Relaxed structures from a DFT study of the gas-phase oxidative addition IrH(PF3)3 + HCl → IrH2Cl(PF3)3

They can include metastable forms and fragments. Learned potentials proposed many of the starting structures.

A free molecule (1 Cl, 9 F, 2 H, 1 Ir and 3 P atoms, singlet), relaxed in ωB97X-D3(BJ):
16
pbc="F F F"
Ir -0.106 0.176 0.338
Cl 2.03 -0.577 1.217
F -0.734 -1.798 2.805
P -1.057 -1.579 1.316
F -2.603 -1.643 1.365
F -0.758 -2.997 0.767
F 1.515 -1.447 -2.06
P 0.199 -0.72 -1.694
F -0.82 -1.801 -2.157
F 0.101 0.241 -2.914
F 1.584 2.813 1.104
P 0.826 2.153 -0.062
F -0.092 3.327 -0.481
F 1.902 2.257 -1.172
H -1.528 0.718 -0.134
H -0.457 0.875 1.761
